crystal & system & theory & remark & vibrational frequency in the harmonic approximation [1/cm] \\
\hline
InGaZnO$_{4}$ (amorphous, surface OH: 6.9 nm⁻²) & band of the antisymmetric Mo-O stretch of O bonded to Mo (one mode per cell) at the reacting site after the step O-H* + MoO2Cl2 → O-MoO2Cl* + HCl, simulation cell of 1.2 nm² & rev-vdW-DF2 & such values missed their lab check in r2SCAN+rVV10; one small patch, and a learned potential made the glass; the product may have lower forms & 909 \\